First-principles data

Within HSE06-D3(BJ)//r²SCAN+rVV10, the reaction O-H* + Hf(NO3)4 → O-Hf(NO3)3* + HNO3 on OH-covered Cu2O(100) (5.6 bridging OH per nm²), a model for native Cu oxide (cell footprint 1.43 nm²) (remark: r2SCAN+rVV10 missed its lab check on barriers) is found to have an activation barrier (from the adsorbed state) of 0.53 eV and a transition-state energy (relative to the separated reactants) of -1.17 eV. The reaction [C6H6N]* + HfCl4 → Cl* + [C6H6N]HfCl3 at a full inhibitor layer of aniline (bound by aniline + OH* → C6H6N* + H2O; 3.9 per nm²), less one molecule per cell, on a-Ta2O5 (4.7 OH/nm²) (cell footprint 1.27 nm²) was studied in HSE06-D3(BJ)//r²SCAN+rVV10 (remark: not checked against measurements; one patch of a glass that a learned potential made; the slab has a lower form), where its reaction energy (from the separated reactants to the separated products) equals 0.83 eV. Ru3(CO)12 + 1,3-CHD thermal ALD of Ru on an Ru(0001) substrate (doses: 10 Pa for 2 s then 100 Pa for 10 s, with 5 s purges, chd: 1,3-cyclohexadiene) was studied in a mean-field microkinetic model on rev-vdW-DF2 (worse than guessing on published processes) (remark: this model missed its lab check; the model has no sink for the precursor's carbon, so any that stays limits growth; by-products leave only because the model's crowding weakens their binding; unlimited, CVD-like growth from an endless supply of gas, with solid C favoured), where its net Ru growth per cycle (200 °C) equals 110 atoms/nm² and its net Ru growth per cycle (300 °C) equals 3800 atoms/nm². the gas-phase dissociation ReO3(NH2) → ReO2(NH2) + O was studied in B2GP-PLYP-D3(BJ)//ωB97X-D3(BJ) (remark: not checked against measurements), where its bond dissociation energy at 0 K equals 6.02 eV. Within r²SCAN-D4//ωB97X-D3(BJ), the electron-induced cleavage of a free HfCl3(OH) molecule into neutral HfCl3, the OH⁺ fragment ion and 2 outgoing electrons (remark: not checked against measurements) is found to have a thermochemical threshold energy at 0 K of 18.67 eV. dissociative electron ionisation of an isolated XeF molecule into Xe⁺, neutral F and 2 outgoing electrons was studied in B2GP-PLYP-D3(BJ)//ωB97X-D3(BJ) (remark: not checked against measurements), where its thermochemical threshold energy at 0 K equals 12.06 eV. Within ωB97M-V/SMD//B3LYP-D4, the second transition state of the Si-N bond-breaking wet-etch reaction of Si(NH2)2F-NHSiH3 (SiN_x cluster model) with aqueous H2PO4⁻ (3 further explicit waters, etchant at 1 mol/L, associative path; at this point: H transfer) is found to have a Si-N Wiberg bond order (bond to the leaving group) of 0.56, an intrinsic atomic orbital charge on the central Si of 1.81 e and an intrinsic atomic orbital charge on the leaving N of -1.07 e. Within r²SCAN+rVV10//rev-vdW-DF2, AlH(hfac)(a) → AlH(a) + hfac(a) on the iridium (111) surface (hfac: hexafluoroacetylacetonate) (remark: the same calculation in rev-vdW-DF2 missed its lab check; a bond is so stretched that an adsorbate may be little more than its pieces) is found to have an activation barrier from the adsorbed reactant of 1.74 eV. Within B2GP-PLYP-D3(BJ)//ωB97X-D3(BJ), the GaCl(OSiH3) + Cl⁻ channel of DEA to gaseous GaCl2(OSiH3) (remark: not checked against measurements) is found to have a thermochemical threshold energy at 0 K of 0.64 eV. The reaction O-[C6H11]* + Hf(NMe2)4 → O-Hf(NMe2)3* + [C6H11]NMe2 (Hf(NMe2)4 = tetrakis(dimethylamido)hafnium) at a full inhibitor layer of 3-hexyne (bound by hexyne + H* → C6H11*; 2.7 per nm²), less one molecule per cell, on a-TiO2 (4.1 OH/nm²) (1.46 nm² supercell, gas pressure 10 Pa) was studied in transition-state theory on HSE06-D3(BJ)//r²SCAN+rVV10 (remark: not checked against measurements; one patch of a glass that a learned potential made; with estimated vibrations), where its log10 of the rate constant of the reaction from the adsorbed state in s⁻¹ (250 °C) equals 2.1. N on O's site in rutile GeO2 in P42/mnm (charge -1) was studied in r2SCAN (remark: such values missed their lab check), where its initial-state Ge 2p binding-energy shift from the perfect crystal (mean over 2 atoms 1.8 Å from the defect's centre, the lower in value of 2 sorts there) equals -0.83 eV, its initial-state Ge 2p binding-energy shift from the perfect crystal (one atom 1.8 Å from the defect's centre, the higher in value of 2 sorts there) equals -0.76 eV, its initial-state O 1s binding-energy shift from the perfect crystal (one atom 2.5 Å from the defect's centre) equals -0.71 eV, its initial-state O 1s binding-energy shift from the perfect crystal (mean over 8 atoms 2.7 Å from the defect's centre) equals -0.45 eV, its initial-state O 1s binding-energy shift from the perfect crystal (mean over 2 atoms 2.9 Å from the defect's centre) equals -0.41 eV and its initial-state O 1s binding-energy shift from the perfect crystal (one atom 3.2 Å from the defect's centre) equals -0.24 eV. the gas-phase abstraction Ir(EtCp)(chd) + H → Ir(cyclo[C(CHCH3)CHCHCHCH])(chd) + H2 (chd: 1,3-cyclohexadiene) was studied in transition-state theory with Eckart tunneling on PBE0-D3(BJ)//ωB97X-D3(BJ) (remark: not checked against measurements), where its log10 of the rate constant in cm³ molecule⁻¹ s⁻¹ (100 °C, high-pressure limit) equals -12.1, its log10 of the rate constant in cm³ molecule⁻¹ s⁻¹ (200 °C, high-pressure limit) equals -11.8, its log10 of the rate constant in cm³ molecule⁻¹ s⁻¹ (300 °C, high-pressure limit) equals -11.6 and its log10 of the rate constant in cm³ molecule⁻¹ s⁻¹ (400 °C, high-pressure limit) equals -11.4. Within r2SCAN, SrTiO3 in Pm-3m (cubic perovskite structure, in tension along [110], other stresses relaxed) (remark: not checked against measurements; in r2SCAN the structure is unstable, or nearly so, even before it's strained; run without spin, though a magnetic state lies lower at the highest stress; earlier instabilities weren't tested) is found to have an engineering tensile strain at the peak stress of 40 %. The nearest metal to an H on metal at interstitial H (charge -1) in amorphous In-Ga-Zn oxide (In:Ga:Zn = 4:2:3) was studied in HSE06 on r²SCAN geometries (remark: such values missed their lab check; a learned potential made the glass; some sites include a lasting rearrangement of the glass; most sites probably have a lower form), where its size of the quadrupole coupling C_Q of ⁶⁷Zn (mean over 7 sites where that is Zn) equals 21.9 MHz, its size of the quadrupole coupling C_Q of ⁶⁷Zn (lowest of 7 sites where that is Zn) equals 9.7 MHz, its size of the quadrupole coupling C_Q of ⁶⁷Zn (highest of 7 sites where that is Zn) equals 34.3 MHz, its scatter (1σ) of the size of the quadrupole coupling C_Q of ⁶⁷Zn (over 7 sites where that is Zn) equals 7.5 MHz, its size of the quadrupole coupling C_Q of ⁶⁷Zn (mean over the 4 sites where it's bonded to 3 O and 1 H) equals 25.5 MHz and its size of the quadrupole coupling C_Q of ⁶⁷Zn (mean over the 3 sites where it's bonded to 4 O and 1 H) equals 17.2 MHz. Within r²SCAN+rVV10, an F atom (bonded to 3 W of the surface; one of 2 alike) of reacted ClF3 (split into Cl (on W) and 3 × F (on W)) on adsorbate-free W (110) facet (θ = 0.88 nm⁻²) (remark: other products may be lower) is found to have a shortest bond length F-W (to the surface) of 2.10 Å, a longest bond length F-W (to the surface) of 2.56 Å and a height above the adsorbate-free surface's top heavy atom of 1.5 Å. an isolated pair of neutral Al and W atoms (lowest electronic state found, relative to the separate atoms) was studied in scalar-relativistic MP2 (remark: not checked against measurements), where its interaction energy (0.25 Å apart) equals 9076.8 eV, its interaction energy (0.3 Å apart) equals 5763.6 eV, its interaction energy (0.6 Å apart) equals 757.8 eV, its interaction energy (0.7 Å apart) equals 445.0 eV and its interaction energy (0.8 Å apart) equals 278.5 eV. The N_O-Si_Zr complex in baddeleyite (ZrO2) (+3 charge state, on the oxygen site with 3 zirconium neighbors between 2.05 and 2.16 Å) was studied in r2SCAN, where its Bader charge of O (mean over 2 atoms 1.9 Å from the defect's centre) equals -0.88 e, its Bader charge of O (one atom 2.2 Å from the defect's centre) equals -1.48 e, its Bader charge of O (one atom 2.3 Å from the defect's centre) equals -1.48 e, its Bader charge of O (mean over 2 atoms 2.7 Å from the defect's centre) equals -1.48 e, its Bader charge of Zr (one atom 2.8 Å from the defect's centre) equals 2.63 e and its Bader charge of O (mean over 2 atoms 3.1 Å from the defect's centre) equals -1.31 e. Within rev-vdW-DF2, CHCHCHCHCH* → CHCHCHCCH* + H* on the Si-terminated TaSi2(10-12) surface (remark: not checked against measurements) is found to have a reaction energy (each species adsorbed separately) of -0.04 eV. Within RPBE on r²SCAN+rVV10 geometries, an orthorhombic (Pca2_1) HfO2(001) ferroelectric capacitor with Mo(110) electrodes at zero bias (t = 6 cation planes, Mo (bcc) strained to film, abrupt, single-domain, P relative to Fm-3m fluorite) (remark: not checked against measurements; the film is so thin that its interfaces distort its middle) is found to have an out-of-plane electric field in the film (negative if it opposes the polarization) of 1.5 MV/cm. SiH4 on Ge(111) terminated by one H atom per surface Ge atom (molecularly adsorbed at 0.80 per nm²) was studied in r²SCAN+rVV10, where its deformation energy of the surface equals 0.01 eV, its deformation energy of the adsorbate equals 0.00 eV, its interaction energy of the deformed adsorbate and surface equals -0.14 eV, its nonlocal dispersion term of the adsorption energy equals -0.11 eV, its zero-point energy change on adsorption equals 0.03 eV and its highest harmonic wavenumber of the adsorbate equals 2237 cm-1. The B_Si-V_Si complex in 4H-SiC (both defect sites at hexagonal (h) Si positions, net magnetization 3 μB in charge state -2 and 2 μB in charge state -3, with charge state -3 in a metastable structure) was studied in DD-r²SCAN (remark: the spin is unsure; the pair isn't bound at some charges; such barriers missed their lab check, and real ones can be far lower), where its Marcus capture barrier (electron capture at charge -2) equals 0.04 eV. Within PBE0-D3(BJ)//ωB97X-D3(BJ), gaseous RuEt(CO)⁺ (singlet, rearranged, cation of: carbonyl(ethyl)ruthenium) (remark: a ground state's spin is unsure) is found to have an electronic energy of the triplet relative to the singlet of 0.08 eV. Within LAK + Boltzmann transport with a constant mean free path, SnTaS2 in P63/mmc (r2SCAN structure) (remark: the same calculation in r2SCAN missed its lab check; may not be converged; so anisotropic that a polycrystal's value can lie far from the mean) is found to have an apparent carrier density from the size of the mean Hall coefficient at 295 K of 3.73 ×10²² cm⁻³ and a Hall mobility at 295 K per nm of mean free path of 0.727 cm²/(V s). a free-standing (101) slab of polar orthorhombic (Pca21) HfO2 with 8 cation layers (peroxide-type oxygen adsorption on both sides, 1 O per side per 36 Å² cell, polar c-axis) was studied in HSE06 on r²SCAN+rVV10 geometries (remark: this method missed its lab check; it may have no barrier to the lower form; only metastable; the k-mesh can miss a band edge), where its ionisation energy (from the bulk band edge, polarization's positive face) equals 7.60 eV and its ionisation energy (from the bulk band edge, polarization's negative face) equals 9.90 eV. substitutional N on the O site in amorphous Ga-Zn-O (Ga:Zn = 1:2) (O site, original bond lengths 1.89 Å (Ga) and 1.96, 2.01, 2.02 Å (Zn)) was studied in r2SCAN (remark: a learned potential made the glass; not checked against measurements, and a related check on crystals missed; a single hole may be bound too weakly; one site in one model), where its effective correlation energy U equals 0.12 eV. an isolated pair of neutral Sc and Kr atoms (lowest electronic state found, relative to the separate atoms) was studied in scalar-relativistic MP2 (remark: not checked against measurements), where its interaction energy (1.5 Å apart) equals 22.06 eV, its interaction energy (1.6 Å apart) equals 15.69 eV, its interaction energy (1.8 Å apart) equals 7.839 eV, its interaction energy (2 Å apart) equals 3.908 eV, its interaction energy (2.2 Å apart) equals 1.978 eV and its interaction energy (2.4 Å apart) equals 1.054 eV. Within ωB97M(2)//PBE0-D3(BJ), the gas-phase reaction SiCl3(NHiPr) → SiHCl3 + HN=CMe2 (remark: not checked against measurements) is found to have a reaction enthalpy at 298 K of 157.8 kJ/mol. A Zn atom (bonded to 4 O; to 5 O without the defect; 3.45 Å from the defect) at interstitial H (charge -1; as a hydroxyl; nearest metals In at 2.5 Å, Zn at 2.6 Å, Ga at 2.6 Å, In at 2.6 Å and In at 3.0 Å) in a-InGaZnO (In:Ga:Zn = 2:1:1) was studied in LAK on r²SCAN geometries (remark: such values missed their lab check; a learned potential made the glass; it may ionize in a larger cell; metals trap two of the electrons, and in HSE06 such forms are almost never as stable as charge +1; includes a lasting rearrangement of the glass), where its quadrupole coupling C_Q of ⁶⁷Zn equals 43.6 MHz. P_Mg in rutile MgF2 was studied in r²SCAN with HSE06 band edges, where its highest stable charge equals 3 e and its lowest stable charge equals -3 e. Within BEEF-vdW on rescaled rev-vdW-DF2 geometries, Pt in place of one Ti atom 1.3 Å below the Si-terminated C49-TiSi2(021) surface (axes a < c < b, Pt relaxes off the site) (remark: the same calculation in rev-vdW-DF2 missed its lab check on pure metals; the real surface would probably be partly covered by its own adatoms) is found to have a substitution energy (Pt taken from solid Pt, Ti returned to solid Ti) of 1.14 eV and a segregation energy (from the like site 4.5 Å deep, negative if this site is favored) of -1.37 eV. Within r²SCAN+rVV10, a Cl atom (bonded to Al, and to Ti of the surface) of intact adsorbed AlMe2Cl on bare TiN(100) (coverage 0.86 per nm²) is found to have a bond length Cl-Al of 2.23 Å, a bond length Cl-Ti (to the surface) of 2.63 Å and a height above the adsorbate-free surface's top heavy atom of 2.5 Å. the gas-phase dissociation ZrO(OH)⁺ → ZrO + OH⁺ was studied in ωB97M-V//ωB97X-D3(BJ) (remark: not checked against measurements; a ground state's spin is unsure; spin-contaminated), where its dissociation energy at 0 K equals 11.47 eV.